Simulation summary

1. (110)-oriented 3C-AlN surface: r2SCAN E_vac − E_VBM 5.81 eV [measured: AlN (P63mc): ionisation energy = 9.5 eV (air-exposed epitaxial film, unchanged after sputter and anneal, synchrotron ARUPS)]
2. Sr3AlHO4 [I4/mcm], (101) surface: r2SCAN E_vac − E_VBM 4.95 eV
3. (001)-oriented Cu4Li2S3 surface [C2/m, #12]: r2SCAN E_vac − E_VBM 4.52 eV
4. (110)-oriented La3O6V surface [Cmc2_1, #36]: r²SCAN+U+rVV10 E_vac − E_VBM 2.35 eV
5. (100)-oriented AsBe2N3 surface [Cmc2_1, #36]: r2SCAN E_vac − E_VBM 6.61 eV
6. (0001)-oriented Bi2MgS4 surface [R-3m, #166]: r²SCAN+rVV10 E_vac − E_VBM 6.45 eV
7. (001)-oriented BrOTb surface [P4/nmm, #129]: r2SCAN (remark: 4f levels left out) E_vac − E_VBM 7.54 eV
8. (100)-oriented InO4V surface [I4_1/amd, #141]: r2SCAN E_vac − E_VBM 8.11 eV
9. NaInS2 [R-3m], (10-14) surface: r²SCAN+rVV10 E_vac − E_VBM 5.63 eV
10. (10-1)-oriented As4S5 surface [P2_1/m, #11]: r²SCAN+rVV10 E_vac − E_VBM 6.19 eV
11. (0001)-oriented GeMgO6Te surface [P312, #149]: r2SCAN E_vac − E_VBM 7.00 eV
12. (11-20)-oriented Ba4O6Ru surface [R-3c, #167]: r2SCAN E_vac − E_VBM 1.73 eV